Computed values

NbSe3 (niobium triselenide) (P21/m, No. 11), temperature: 300 K | r2SCAN+rVV10 (remark: metallic, and in good metals electrons carry most of the heat; the lattice part leaves out scattering by electrons, so may be too high) | κe at room temperature (Wiedemann–Franz, PBEsol) 2.9 W/(m·K) | κ_lat (a axis) 1.2 W/(m·K) | lattice thermal conductivity along the b axis 8.5 W/(m·K) | κL along c 2.0 W/(m·K)
Cs2PbCl6 (cesium hexachloroplumbate(IV)) (Fm-3m, No. 225) | r2SCAN+rVV10 | Cs RMS displacement per axis at 0 K 0.051 Å | Pb RMS displacement per axis at 0 K 0.038 Å | Cl RMS displacement per axis at 0 K 0.065 Å
matlockite-type barium fluoride chloride (P4/nmm, No. 129), n-type carriers | HSE06+SOC | maximum PF/τ at room temperature 3.3 ×10¹⁰ W/(m K² s) | maximum PF/τ at 600 K 9.3 ×10¹⁰ W/(m K² s) | maximum PF/τ at 900 K 17 ×10¹⁰ W/(m K² s)
Sr3ZnNb2O9 (strontium zinc niobate) (P-3m1, No. 164), p-type transport | r2SCAN+SOC | Seebeck coefficient at room temperature and a carrier concentration of 1e+18 cm⁻³ 746 μV/K | Seebeck coefficient at room temperature and a carrier concentration of 1e+19 cm⁻³ 548 μV/K | Seebeck coefficient at room temperature and a carrier concentration of 1e+20 cm⁻³ 350 μV/K | Seebeck coefficient at room temperature and a carrier concentration of 1e+21 cm⁻³ 159 μV/K
MgCu2-type SrPt2 | PBEsol+SOC | median phonon energy weighted by contribution to the resistivity at 77 K 11 meV
Sr4GaRuO8 (Cmmm, No. 65) | r2SCAN | largest phonon frequency in the Brillouin zone 788 cm-1 | phonon band centre 295 cm-1 | Debye temperature θD from the average phonon frequency 566 K | widest phononic band gap 0 cm-1 | zero-point vibrational energy 54.9 meV per atom | cv at 298 K 0.443 kJ/(kg K)
Sr3SiO5 (tristrontium silicate) (P4/ncc, No. 130), temperature: 600 K | r2SCAN | force from third-order IFCs as % of that from second-order IFCs at classical thermal displacements 21 | four-phonon percentage of the total scattering rate of heat-carrying phonons 29 | percent of lattice heat conduction due to interband phonon tunneling 53
cubic SrF2 (Fm-3m) | r2SCAN | Sr phonon band center 149 cm-1 | F phonon band center 251 cm-1